First-principles data

Compound	Space group	Case	Theory	Mean outward displacement of first-shell atoms from the defect site [Å]	max. displacement of host atoms [Å]
Pb3CdSn3Te7	P1	neutral Sn vacancy (site 2 of 3), 28-atom cell	r²SCAN	0.014	0.228
ordered Ga$_{0.875}$Al$_{0.125}$P$_{0.5}$As$_{0.5}$	No. 160	neutral antisite aluminum on the arsenic sublattice (site 1 of 4), 48-atom simulation cell	r²SCAN	0.032	0.087